Computed values

## monoclinic Ge$_2$Te$_3$S [C2]
MACE-MPA-0 (machine-learned potential) results
remark: doubtful: it relaxed to a cell whose proportions differ from the given one's by over 8%
V/N: 33.1 Å^3/atom

## tetragonal MoFe$_4$ [I4/mmm]
EAM (force field) results
V/N: 12.5 Å^3/atom

## trigonal Cr$_2$PdTe$_6$ [P-31m]
rVV10 results
V/N: 26.7 Å^3/atom

## monoclinic SiGe [Cm]
DFT-r2SCAN results
V/N: 21.3 Å^3/atom